Simulation summary

HSE06 hybrid DFT run on Li₄SrBi₂ (No. 166) finished: calculated band gap = 0.97 eV
DFT (PBE) run on KLaGeSe₄ (No. 4) finished: formation energy = -1.20 eV per atom
r2SCAN+U run on Sr₂Ca₂NiO₅ (No. 12) finished: magnetic moment = 0.20 μB per atom
r2SCAN meta-GGA run on NaTiVO4 (P21/m) finished: shear modulus = 41 GPa, Young's modulus = 105 GPa
r2SCAN meta-GGA run on TlLuTe2 (R-3m) finished: magnetic moment = 0.00 μB per atom
r2SCAN meta-GGA run on BaLaAlO₄ (No. 107) finished: magnetic moment = 0.00 μB per atom
r2SCAN meta-GGA run on Zr2CN (R-3m) finished: calculated band gap = 0.00 eV
DFT (PBE) run on TiVSb (No. 139) finished: bulk modulus = 117 GPa
r2SCAN+U+rVV10 run on MnBO₃ (No. 148) finished: volume = 9.1 Å³ per atom
HSE06 hybrid DFT run on Sr₂CmTaO₆ (No. 1) finished: calculated least direct gap = 4.74 eV
HSE06 hybrid DFT run on Cs4HgF4 (I4/mmm) finished: calculated least direct gap = 3.78 eV
r2SCAN+U run on Lu₂VMoO₇ (No. 74) finished: formation energy = -3.04 eV per atom